At the transition-state theory on optB88-vdW//r²SCAN+rVV10 level, the reaction [C6H5N]H* + Ru(EtCp)2 → [C6H5N]Ru(EtCp)* + EtCpH (Ru(EtCp)2 = bis(ethylcyclopentadienyl)ruthenium) at a full inhibitor layer of aniline (bound by aniline → C6H6N* + H*; 2.7 per nm²) on adsorbate-free amorphous Al2O3 (in-plane cell area 1.11 nm², pressure of the gas 10 Pa) (remark: not checked against measurements; one patch of a glass that a learned potential made; the separated products may be too high; with estimated vibrations) shows an Ea,des of the gaseous product at 250 °C (Arrhenius) of 0.87 eV and a log10 of the desorption rate constant of the gaseous product in s⁻¹ at 250 °C of 9.5.

At the transition-state theory on optB88-vdW//r²SCAN+rVV10 level, the reaction [CH3S]* + Mo(CO)6 → [CH3S]Mo(CO)5* + CO at a full inhibitor layer of methanethiol (bound by MeSH → CH3S* + ½ H2; 6.2 per nm²), less one molecule per cell, on clean TiN(100) (in-plane cell area 1.78 nm², pressure of the gas 10 Pa) (remark: not checked against measurements; with estimated vibrations) shows a base-10 logarithm of the per-site net rate in s⁻¹ at 150 °C, assuming no competing reactions of -13.6, a base-10 logarithm of the per-site net rate in s⁻¹ at 250 °C, assuming no competing reactions of -11.4 and a base-10 logarithm of the per-site net rate in s⁻¹ at 350 °C, assuming no competing reactions of -9.8.